Calculated properties

Formula	Symmetry	Case	Method	NH₃ adsorption energy (HSE06+D4) [eV]
ZnBe3Te4	I-42m	(102) surface, slab: large	the study of adsorption in HSE06+D4 (starting from r2SCAN+rVV10's structures)	-1.72
HfZr2SnO8	P2	(11-1) surface	the study of adsorption in HSE06+D4 (starting from r2SCAN's structures)	-2.08